Calculated properties

1. Pt₉CrSb₂ in P4/mmm: HSE06 theoretical E_gap 0.0 eV
2. Mg3Ag2Ga2 in Immm: r2SCAN hyperbolic bandwidth 0.00 eV, mean imaginary part of the interband dielectric function from 800 to 2500 nm 45
3. La2ZnRhO6 in R-3: r2SCAN number of electrons in occupied 5d states per La atom 1.2, La 5d-band center vs. E_F (occupied states) -3.66 eV, number of electrons in occupied 4f states per La atom 0.2, La 4f-band center vs. E_F (occupied states) -2.76 eV, number of electrons in occupied 3d states per Zn atom 9.9, Zn 3d-band center vs. E_F (occupied states) -5.42 eV
4. CuIrSrGe₂ in I4̄m2: r2SCAN DOS(E_F) 0.46 per eV per atom